Calculated properties

| compound | symmetry | method | formation energy [eV/atom] |
|---|---|---|---|
| Ge3Li2Pr2 | Cmcm | r2SCAN | -0.8 |
| RbKPbBr4 | I4mm | r2SCAN+rVV10 | -1.5 |
| LaPSc | P4/nmm | r2SCAN | -1.2 |
| V3WAl | P-1 | r2SCAN | -0.1 |
| Y2IrPdC | P4/mmm | r2SCAN | -0.8 |
| GaIn2Sn3 | C2/m | r2SCAN | 0.1 |
| Ba2Pt4Sb3Zn | P-4m2 | r2SCAN | -0.9 |
| Br2H2I2Zr | C2/m | r2SCAN+rVV10 | -0.9 |